First-principles data

crystal & space group & case & theory & remark & result & experiment \\
\hline
monoclinic GeSO₃ & P2₁/m & - & DFT (PBEsol) & - & density 3.446 g cm⁻³; average nearest-neighbor distance 1.648 Å; a 4.497 Å; b-axis length 5.228 Å; c-axis lattice parameter 6.640 Å; conventional-cell β 109.5 degrees & - \\
Zr3CN2 & C2/m & C2/m order with 56% unlike pairs & r2SCAN meta-GGA & - & density 6.999 g cm⁻³; average nearest-neighbor distance 2.301 Å; a 10.36 Å; b-axis length 4.626 Å; c-axis lattice parameter 6.551 Å; conventional-cell β 108.4 degrees & - \\
orthorhombic Mg₃CdF₈ & Amm2 & - & DFT (PBEsol) & - & density 3.889 g cm⁻³; average nearest-neighbor distance 2.003 Å; a 6.736 Å; b-axis length 13.43 Å; c-axis lattice parameter 6.368 Å & - \\
cubic CsPbF₃ & - & +0.75% isotropic strain within the (001) plane & DFT (PBEsol) & - & density 5.879 g cm⁻³; average nearest-neighbor distance 2.606 Å; shortest F nearest-neighbour distance 2.394 Å; first-shell F bond distance (max.) 2.420 Å; strain along the (001) plane normal -0.315 % & unstrained CsPbF3 (Pm-3m): density = 6 g/cm³ \\
cubic CoMgCr₄O₈ & F4̄3m & - & r2SCAN meta-GGA & not the ground state & density 4.771 g cm⁻³; average nearest-neighbor distance 1.978 Å; a 8.357 Å; mean Mg-site bond distance (CN = 4) 1.972 Å & - \\
orthorhombic RbB₃C₅ & Amm2 & - & DFT (PBEsol) & - & density 2.209 g cm⁻³; average nearest-neighbor distance 1.644 Å; a 5.713 Å; b-axis length 4.910 Å; c-axis lattice parameter 9.535 Å; mean Rb-site bond distance (CN = 12) 3.237 Å & - \\
tetragonal HfMo₂SnO₈ & P4̄m2 & - & DFT (PBE) & - & density 8.007 g cm⁻³; average nearest-neighbor distance 2.124 Å; a 3.557 Å; c-axis lattice parameter 10.12 Å; mean Mo-site bond distance (CN = 4) 2.108 Å & - \\
MnSb & P63/mmc & - & DFT (PBEsol) & - & density 7.695 g cm⁻³; average nearest-neighbor distance 2.689 Å; a 4.004 Å; c-axis lattice parameter 5.492 Å; mean Mn-site bond distance (CN = 8) 2.703 Å & density = 6.9 g/cm³, a = 4.12, c = 5.78 Å (NiAs type, composition may deviate from nominal) \\
Hf2Si2Ge3C & Fmm2 & - & DFT (PBE) & - & density 7.048 g cm⁻³; average nearest-neighbor distance 2.230 Å; a 5.376 Å; b-axis length 8.433 Å; c-axis lattice parameter 13.37 Å; average Hf-site bond length (first coordination sphere) 2.216 Å & - \\
tetragonal TiCo₂Pd & P4mm & - & DFT (PBE) & - & density 8.495 g cm⁻³; average nearest-neighbor distance 2.531 Å; a 2.764 Å; c-axis lattice parameter 6.963 Å; mean Ti-site bond distance (CN = 13) 2.750 Å & - \\
cubic BaSrHf₂O₆ & Fm3̄m & +3% isotropic strain within the (001) plane & DFT (PBEsol) & - & density 7.600 g cm⁻³; average nearest-neighbor distance 2.259 Å; shortest Sr nearest-neighbour distance 2.950 Å; first-shell Sr bond distance (max.) 3.011 Å; strain along the (001) plane normal -1.227 % & - \\
monoclinic GaAl₂N₃ & Cm & ordering with Cm symmetry, 39% of pairs unlike & DFT (PBE) & - & density 4.167 g cm⁻³; average nearest-neighbor distance 1.911 Å; a 11.57 Å; b-axis length 3.158 Å; c-axis lattice parameter 7.477 Å; conventional-cell β 104.8 degrees & - \\
TlI-type AgCl & Cmcm & - & r2SCAN meta-GGA & - & density 5.829 g cm⁻³; average nearest-neighbor distance 2.733 Å; a 3.726 Å; b-axis length 11.11 Å; c-axis lattice parameter 3.944 Å; shortest Ag nearest-neighbor distance 2.733 Å & AgCl (cerargyrite, Fm-3m): density = 5.56 g/cm³ (given as specific gravity) \\
NaAgGeO3 & Pmm2 & - & DFT (PBE) & - & density 4.676 g cm⁻³; average nearest-neighbor distance 1.928 Å; a 3.139 Å; b-axis length 11.11 Å; c-axis lattice parameter 5.120 Å; mean Na-site bond distance (CN = 3) 2.253 Å & - \\
tetragonal Pb₂NbZrO₆ & P4/mmm & - & DFT (PBE) & - & density 8.139 g cm⁻³; average nearest-neighbor distance 2.222 Å; a 4.140 Å; c-axis lattice parameter 8.267 Å; mean Zr-site bond distance (CN = 6) 2.088 Å & - \\
monoclinic InGaAl₂S₆ & Cm & - & DFT (PBE) & - & density 3.450 g cm⁻³; average nearest-neighbor distance 2.330 Å; a 16.04 Å; b-axis length 3.710 Å; c-axis lattice parameter 7.141 Å; conventional-cell β 102.5 degrees & - \\